Q: What does HSE06+D3(BJ) give for interstitial H near the h-BN/monolayer WSe₂ interface (0.5 Å into monolayer WSe₂ from interface 2, bonded to 1 N in charge state +1 and to 1 B in charge state -1) (remark: one site in one model)?
A: The net spin moment (charge state -1) is 0.00 μB, the length of the H atom's shortest bond, to B (charge state -1) is 1.270 Å and the intrinsic atomic orbital (IAO) charge of the H atom (charge state -1) is -0.13 e.

Task: estimate the r2SCAN meta-GGA result for an O atom (bonded to 2 In and 2 Zn; 2.91 Å from the defect) at an O vacancy holding two H (charge +2; as one H on metal and a hydroxyl; the missing O was bonded to 2 In and 2 Zn; nearest metals In at 1.9 Å, Zn at 2.1 Å, Zn at 2.2 Å, Ga at 3.1 Å and In at 3.2 Å) in amorphous In-Ga-Zn-O (In:Ga:Zn = 1:1:4) (remark: not checked against measurements; a learned potential made the glass; without the cell's charged background, about 0.2 eV higher per unit of positive charge; with the core hole its sign may differ).
Answer: initial-state O 1s binding-energy shift (relative to its element's mean in the defect-free film) 0.04 eV and initial-state O 1s binding-energy shift (relative to the same atom without the defect) 0.26 eV

Task: estimate the LAK on r2SCAN geometries result for an O atom (bonded to 1 In and 2 Ga; 3.90 Å from the defect) at interstitial H (charge -1; as H on metal; nearest metals Ga at 1.7 Å, In at 1.9 Å, In at 2.4 Å, Ga at 2.9 Å and Ga at 3.4 Å) in amorphous In-Ga oxide (In:Ga = 1:2) (remark: such values missed their lab check; a learned potential made the glass; usually not the lowest form at this charge).
Answer: quadrupole coupling C_Q of ¹⁷O 3.90 MHz

Q: What does transition-state theory on r2SCAN+rVV10 give for an isolated Co adatom at the B-type step (triangular microfacet) on Mg(0001) (remark: this method missed its lab check on barriers; the search for paths was incomplete; the adatom is metastable, as it's lower once it enters or rearranges the surface; a saddle lies slightly off the traced path)?
A: The rate per path of descending the step by a hop (25 °C) is 400000 s⁻¹, the rate per path of descending the step by a hop (100 °C) is 9.4e+06 s⁻¹, the rate per path of descending the step by a hop (250 °C) is 3.4e+08 s⁻¹ and the rate per path of descending the step by a hop (400 °C) is 2.5e+09 s⁻¹.